DFT results

We ran HSE06 + spin-orbit coupling on hole-type charge carriers in CdMgS2 [P-4m2] and found that its 300 K Seebeck coefficient when doped to 1e+18 carriers per cubic centimeter is 588 uV/K, its 300 K Seebeck coefficient when doped to 1e+19 carriers per cubic centimeter is 393 uV/K, its 300 K Seebeck coefficient when doped to 1e+20 carriers per cubic centimeter is 214 uV/K and its 300 K Seebeck coefficient when doped to 1e+21 carriers per cubic centimeter is 90 uV/K.
We ran HSE06 + spin-orbit coupling on AgCd2AlTe4 [I-42m] and found that its 900 K thermoelectric power (TEP) without doping is -585 uV/K.